## H-passivated GaP(001) with a 2×2 reconstruction, neutral Zn atom on Ga's site, 1.18 nm² periodic cell with one H atom on every dimer
r2SCAN+rVV10 results
remark: this method missed its lab check
segregation energy from the tenth atomic layer to the second atomic layer (negative if favourable): -0.16 eV
segregation energy from the tenth atomic layer to the fourth atomic layer (negative if favourable): -0.16 eV
segregation energy from the tenth atomic layer to the sixth atomic layer (negative if favourable): 0.03 eV
segregation energy from the tenth atomic layer to the eighth atomic layer (negative if favourable): -0.01 eV